Crystal, Space group, Theory, Calculated energy band gap [eV]
spinel CoO2, -, r2SCAN+U, 1.36
SnGe2 (tin germanide), C2/m, r2SCAN meta-GGA, 0.00
AcCuO3 (actinium copper oxide), Pm-3m, r2SCAN meta-GGA, 0.00
FeZrO4 (iron zirconium oxide), I4/mcm, r2SCAN+U, 0.56